First-principles data

When CoGaGe (F-43m) is calculated with DFT-HSE06, the bulk modulus B<sub>0</sub> is 144 GPa.
We ran DFT-r2SCAN on cobalt monoselenide (P6<sub>3</sub>/mmc) and found that its frequency of the lowest Γ-point optical mode (negative values denote imaginary frequencies) is 104.0 1/cm.
When CsCl-type RhIn (Pm-3m) (-1.6% biaxial strain in the (110) plane) is calculated with DFT-PBEsol, the frequency of the lowest Γ-point optical mode (negative values denote imaginary frequencies) is 169.7 1/cm.
We ran r2SCAN+D3(BJ) on CdHOF (Pmn21) and found that its formation enthalpy is -1.7 eV per atom.